[r²SCAN] La5Cu2Ge (I4/mcm): log moment slope with log volume = 7.22, hydrostatic bulk modulus = 45.0 GPa
[r²SCAN] O12P3SbTi (R3c): hole mass (in the ab plane) = 2.0 m_e, hole mass (along c) = 5.8 m_e